Simulation summary

SevenNet-0 (machine-learned potential) gives substitutional lithium on the silver site (Li$_\text{Ag}$) in AgAuMgTi in F$\bar{4}$3m (1 in 8) a substitutional energy of -0.06 eV.
r2SCAN+rVV10 gives substitutional tungsten on the titanium site (W$_\text{Ti}$) in IrSiTi in P31m (1 in 9) a mean density of states in a window of roughly ±0.4 eV centred on E$_F$ of 0.568 states/eV per atom.